Simulation summary

Q: What does r2SCAN give for Sc$_{2}$TaC$_{2}$Br (space group P$\bar{6}$m2, hexagonal)?
A: The cell volume per atom is 14.5 Å³ per atom.

Task: estimate the HSE06 result for BaLaAlO4 (space group Pnma).
Answer: computed minimum direct energy gap 4.43 eV, bandgap calculated with spin–orbit coupling (SOC) 4.30 eV, density 6.41 g/cm3 and E$_{compound}$ − E$_{competing}$ phases 41 meV/atom

Q: What does r2SCAN give for NaV$_{8}$S$_{10}$ (space group Pm, monoclinic)?
A: The enthalpy of formation is -1.28 eV per atom.

Task: estimate the r2SCAN result for Eu3GaO (space group I4/mcm).
Answer: density 7.42 g/cm3, cohesive energy per atom 3.91 eV per atom and DOS at E$_{F}$ 1.16 per eV per atom

Task: estimate the r2SCAN result for the (001) face of ordered TiGe$_{0.5}$Si$_{1.5}$ (space group Pmmn, orthorhombic).
Answer: surface energy per unit area 1.44 J m⁻²

Q: What does PBEsol give for ordered NiGe$_{0.25}$Si$_{1.75}$ (space group P$\bar{4}$3m, cubic)?
A: The magnetic moment per atom is 0.00 μB per atom.

Q: What does r2SCAN give for SrCe(AsO$_{4}$)$_{2}$ (space group I$\bar{4}$m2, tetragonal)?
A: The cell volume per atom is 14.2 Å³ per atom.

Q: What does r²SCAN+U+rVV10 give for KMo$_{4}$O$_{8}$ (space group I4/m, tetragonal)?
A: The enthalpy of formation is -2.02 eV per atom.

Q: What does r²SCANh give for Ag$_{16}$Hg$_{7}$PdGe$_{8}$S$_{32}$ (space group P1, triclinic)?
A: The bandgap calculated with spin–orbit coupling (SOC) is 1.58 eV, the density is 5.50 g/cm3 and the E$_{compound}$ − E$_{competing}$ phases is 20 meV/atom.

Q: What does r2SCAN give for Sr2MgWO6 (space group I4/m)?
A: The cell volume per atom is 12.4 Å³ per atom.

Task: estimate the r2SCAN result for ZnTaAsO6 (space group P312).
Answer: shear modulus 55 GPa and E-modulus 147 GPa

Task: estimate the r2SCAN result for a neutral B vacancy in EuB2O4 (space group C2/c) (B-rich).
Answer: formation energy E$_{f}$ 0.74 eV

Q: What does r2SCAN give for LiCaGaN$_{2}$ (space group P2$_{1}$/c, monoclinic)?
A: The magnetic moment per atom is 0.00 μB per atom.

Task: estimate the DD-r²SCANH with spin-orbit coupling result for SiTeS (space group P21/c).
Answer: bandgap difference (lowest direct − fundamental, DD-r2SCANH) 0.10 eV

Task: estimate the r2SCAN result for CsHf$_{4}$O$_{7}$N (space group C2/c, monoclinic).
Answer: density 7.02 g/cm3, E$_{compound}$ − E$_{competing}$ phases 40 meV/atom and cohesive energy per atom 7.16 eV per atom

Task: estimate the r²SCAN+D4 result for VSbO$_{4}$ (space group C2/c, monoclinic).
Answer: magnetic moment per atom 0.00 μB per atom